Ti3TaS2Te5Se [Pm] was studied in r2SCAN+D3(BJ), where its mean distance from Ti to its nearest neighbour equals 2.398 Å.